First-principles data

ZrTa$_{2}$NbN$_{4}$ (space group P4mm) by PBEsol -> stiffness matrix element C33 602.8 GPa, stiffness matrix element C44 93.27 GPa, VRH Poisson's ratio 0.299, polycrystalline longitudinal sound velocity 6.740 km/s, aggregate shear-wave velocity V$_{S}$ 3.610 km/s, Debye characteristic temperature from elastic data 543.3 K
YAlSi$_{2}$ (space group P$\bar{3}$m1) by MACE-MPA-0 (machine-learned potential) -> G$_{Hill}$ 40.05 GPa, isotropic Young's modulus in the Voigt–Reuss–Hill (VRH) scheme 103.9 GPa, stiffness matrix element C11 128.4 GPa, stiffness matrix element C12 62.93 GPa, stiffness matrix element C13 58.66 GPa, stiffness matrix element C33 153.0 GPa
NbAu2 (space group P6/mmm), Ag substituting for Nb, 1 in 9 by r2SCAN -> mean density of states in a window of roughly ±0.4 eV centred on E$_{F}$ 0.393 states/eV per atom
TiNb$_{2}$Mo (space group Fm$\bar{3}$m), W on the Nb site (W$_\text{Nb}$), 1 in every 32 substituted by r²SCAN+rVV10 -> substitution energy -0.03 eV
SrPuO$_{4}$ (space group R$\bar{3}$m) by r2SCAN (remark: doubtful) -> mean density of states in a window of roughly ±0.4 eV centred on E$_{F}$ 0.294 states/eV per atom, spin polarization around the Fermi energy 99.98 %
LaScNi$_{4}$ (space group F$\bar{4}$3m) by r²SCAN+rVV10 -> mean density of states in a window of roughly ±0.4 eV centred on E$_{F}$ 0.645 states/eV per atom
HgSbAs (space group P3m1), Si on the Sb site (Si$_\text{Sb}$), 1 in every 9 substituted by PBEsol (remark: doubtful) -> mean density of states in a window of roughly ±0.4 eV centred on E$_{F}$ 0.310 states/eV per atom
TiIrO$_{4}$, (110) slab, approximately 9 Å in thickness, {100}-oriented in the parent tetragonal frame, selenium in place of the outermost oxygen by PBEsol -> average nearest-neighbour interatomic distance 1.965 Å, thickness between the outermost atoms 10.69 Å, shortest interatomic distance between a substituted site and the remainder of the film 2.339 Å
MgAg$_{2}$GeO$_{4}$ (space group I$\bar{4}$), (100) surface, 5.0 Å thick film by PBEsol -> electron affinity 4.46 eV
LaNb$_{2}$O$_{6}$ (space group C2/m), (110) surface, 14.7 Å thick film by HSE06 -> calculated VBM–CBM gap 1.45 eV
MnFe$_{2}$Pt$_{2}$Ni (space group P2/m), Ag on the Pt site (Ag$_\text{Pt}$), 1 in every 16 substituted by r2SCAN -> substitution energy 1.64 eV
Ca3Cu7Zn2 (space group C2/m), neutral Cu vacancy (7-fold site), 36-atom cell, from the pure elements by N12 (remark: doubtful: it includes the strain energy of another functional's geometry) -> formation enthalpy 1.02 eV